Calculated properties

[a mean-field microkinetic model on RPBE//rev-vdW-DF2 (worse than guessing on published processes)] thermal ALD Mo on Mo(110), pulse sequence MoCl₅ → NH₃ → H₂, doses: 10 Pa for 2 s then 100 Pa for 10 s then 100 Pa for 10 s, with 5 s purges (remark: this model missed its lab check; no growth of Mo, with solid MoCl2 favoured; that may be false, as this functional puts deposition too far uphill): net number of Mo atoms deposited per unit area per cycle at 100 °C = 0.00 atoms/nm², net number of Mo atoms deposited per unit area per cycle at 200 °C = 0.00 atoms/nm²
[a mean-field microkinetic model on rev-vdW-DF2 (worse than guessing on published processes)] MoSi₂ film grown by thermal ALD from sequential MoI₄ and SiH₃Cl exposures, in that order, on Si-terminated tetragonal-phase MoSi₂(112), doses: 10 Pa for 2 s then 100 Pa for 10 s, with 5 s purges (remark: this model missed its lab check; growth from the precursor alone may be false; some by-products' volatility is assumed; by-products leave only because the model's crowding weakens their binding; unlimited, CVD-like growth from an endless supply of gas, off the film's composition, with solid MoI2 favoured; the amount may depend on the film's assumed reach): net number of Mo atoms deposited per unit area per cycle at 400 °C = 14 atoms/nm², net number of Si atoms deposited per unit area per cycle at 400 °C = 6.1 atoms/nm²